Calculated properties

Zn4S3Se (space group P3m1), (11-20) surface, 9.5 Å film by PBE+D3 => electron affinity χ 3.39 eV
(112̄0)-oriented InAlN₂ surface (space group #156), 8.3 Å slab by GGA-PBEsol => surface formation energy 1.51 J/m^2
(010)-oriented Ga₂AlAs₃ surface (space group #44), 6.0 Å slab by PBE+rVV10L => electron affinity χ 5.00 eV
TiNiAl2 (space group I4/mmm), (100) surface, 4.3 Å film by GGA-PBE => average nearest-neighbour interatomic distance 2.572 angstrom, film thickness t from the outermost nuclear positions 2.688 angstrom, minimum distance between any two atoms 2.507 angstrom
TiAl₂GaO₆ (space group #146) by RPBE => largest on-site spin moment 0.776 μ_B
SnSSe (space group P21/m) by PBE+D3(BJ) => cell volume per atom 24.0 Å³ per atom
HfWTi₂O₈ (space group #6) by GGA-PBEsol => electronic density of states near the Fermi level (within about 0.4 eV) 0.141 states/eV per atom
BaLaGaO4 (space group I4mm), (100) surface, 7.9 Å film by optB88-vdW => electron affinity χ 2.39 eV
PtCu₄ (space group #166), neutral Cu vacancy (next to 9 Cu and 3 Pt), 35-atom supercell, Cu-rich conditions by DFT-LDA => formation energy E_f 1.27 eV
Hf2CN (space group R-3m) by PW91 => electronic density of states near the Fermi level (within about 0.4 eV) 0.230 states/eV per atom
(100)-oriented GaAl₄As₅ surface (space group #44), 8.0 Å slab by GGA-PBE (remark: doubtful: it includes the strain energy of another functional's geometry) => surface formation energy 0.68 J/m^2
MgZnGeO₄ (space group #12) by GGA-PBE => lattice parameter along the a axis 10.53 angstrom, lattice parameter b 6.097 angstrom, unit cell dimension c 5.029 angstrom, β angle of the conventional unit cell 90.02 deg